| crystal | space group | case | functional | remark | E_vac − E_VBM [eV] | experiment |
|---|---|---|---|---|---|---|
| GaAl2Te3 | C2/m | two-dimensional structure, 2L | TASK | - | 5.13 | - |
| Sr2NiO3Cl | - | (100) film, about 8 Å thick, with V for the outermost Ni | optPBE-vdW | - | 3.69 | - |
| (010)-oriented CuAlSeTe surface | Cc | slab thickness = 8.2 Å | DFT-PBEsol | - | 5.18 | - |
| ThSe2Cl2 | C2/m | two-dimensional structure, 2L | HSE12 | - | 6.60 | - |
| In2Al3N5 | C2 | (100) surface, 3.6 Å film | DFT-PBEsol | - | 4.96 | - |
| (100)-oriented Cs2N3Br surface | P4/mbm | slab thickness = 6.3 Å | DFT-r2SCAN | - | 5.24 | - |
| ScCuSSe | C2/m | (100) surface, 6.2 Å film | HISS | - | 5.53 | - |
| (11-20)-oriented cadmium sulphide surface | R3m | slab thickness = 10.3 Å | DFT (LDA) | - | 6.08 | CdS (P63mc): ionisation energy 7.21 eV |
| (100)-oriented tetragonal yttrium oxychloride surface | P4/nmm | slab thickness = 5.8 Å | HSE06@PBE | - | 7.13 | - |
| CaZnAsCl | - | two-dimensional structure | HSEsol | - | 5.30 | - |
| (11-20)-oriented MgAs2O6 surface | P-31m | slab thickness = 7.2 Å | SCAN+rVV10 | - | 7.97 | - |
| (001)-oriented scandium sesquisulfide surface | Fddd | slab thickness = 16.4 Å | r2SCAN+D3(BJ) | - | 5.72 | - |
| SrSn2Se3 | - | (010) film, about 11 Å thick (on the ordered crystal's own axes) | DFT-PBEsol | - | 4.41 | - |
| (100)-oriented Li2BaAs2 surface | I4/mmm | slab thickness = 11.2 Å | DFT-r2SCAN | - | 2.69 | - |
| InP | - | (110) film, about 10 Å thick | DFT-HSE06 | - | 5.61 | - |
| AlSiP3 | Pnma | (100) surface, 11.7 Å film | DFT-r2SCAN | doubtful: the cells may differ in a second way, such as a distortion that only some of them made, so their differences needn't come from the stated change | 5.34 | - |